Calculated properties

lanthanum bismuth aluminum oxide LaBiAl2O6 (No. 146) by DFT (PBEsol) → static dielectric constant 48.6